Computed values

According to harmonic transition-state theory on optB88-vdW//rev-vdW-DF2, the reaction Al(dmap)Cl2* → Al(dmap)Cl* + Cl* on Al/Ni-terminated NiAl(110) (dmap: 1-dimethylamino-2-propoxide) (remark: the same calculation in rev-vdW-DF2 missed its lab check on barriers; the saddle has no imaginary mode on a rigid slab) has a log10 of the backward rate constant in s⁻¹ (300 °C, per site at unit coverages) of 13.1 and a log10 of the reaction probability per collision from the gas (300 °C) of 0.0.

At the RPBE//rev-vdW-DF2 level, the step MoCl5* + H* → MoCl4* + HCl* on Mo5Si3(110) with Si termination (remark: only an estimate, as no saddle converged; further bonds break past the saddle) shows an activation barrier from the separately adsorbed reactants of 2.27 eV.

According to r²SCAN + T-matrix and Boltzmann transport, lithium replacing silicon in beta-SiC (neutral charge state, spin magnetic moment 3 μ_B) (remark: this method missed its lab check; leaves out scattering by the defect's spin or reorientation; may not be converged in the phonon mesh; the change in the bonds probably reaches beyond the atoms calculated) has a lattice thermal conductivity at 300 K (1e17 defects/cm³) of 504 W/(m K), a lattice thermal conductivity at 300 K (1e18 defects/cm³) of 493 W/(m K), a lattice thermal conductivity at 300 K (1e19 defects/cm³) of 417 W/(m K) and a lattice thermal conductivity at 300 K (1e20 defects/cm³) of 235 W/(m K).

According to DFT-r2SCAN, interstitial H in a stack of orthorhombic Hf0.5Zr0.5O2 between W(001) electrodes with 6.0 more O per nm² (0.9 Å from the electrode's outer plane at interface 2, 7.5×10¹³ per cm²) (remark: one site in one model; not checked against measurements) has a formation energy at the electrode's Fermi level (against H2 molecules) of -0.18 eV.

At the r²SCAN (VASP) level, Nb on Al's site at the coherent twin boundary on (111) in Al [Fm-3m] (remark: not checked against measurements; the reference site may not be converged) shows a segregation energy (on the site nearest the fault plane, negative if bound) of -0.066 eV.

At the DFT-PBEsol level, substitutional Ge on the Cu site at the 1/2⟨110⟩ 60° dislocation in Cu [Fm-3m, No. 225] (Burgers vector b = 1/2⟨110⟩, ξ = ⟨110⟩, glide on (111), linear defect density of 1 per 7.6 Å) shows a distance from Ge to its nearest atom (in the bulk) of 2.54 Å and a Löwdin charge of Ge (in the bulk) of -1.18 e.

According to ωB97M-V//ωB97X-D3(BJ), gaseous Rh(CO)(PF3)⁺ (singlet, cation of: carbonyl(trifluorophosphine)rhodium) has an electronic energy of the triplet relative to the singlet of 0.19 eV.

At the PBE0-D3(BJ)/SMD//B3LYP-D4 level, the aqueous cleavage of the Si-Si bond of SiH(OSiH3)2-SiH3 (a cluster model of silicon's native oxide) by water (3 further explicit waters, in pure water, associative path) (remark: this method missed its lab check; in ωB97M-V/SMD it lies below a neighboring minimum, so is no barrier from that side) shows a Gibbs energy of the third transition state relative to the separated reactants (2 H transfers, 25 °C) of 56.5 kJ/mol.